Simulation summary

Formula  Space group  Case  Method  Result
Ag8Al  I4/mmm  -1.5% biaxial strain in the (110) plane  HSE06  volume 17.2 A^3/atom
CaZnSn  P63/mmc  -  PET-OMAD-S (machine-learned potential)  formation enthalpy -0.52 eV atom⁻¹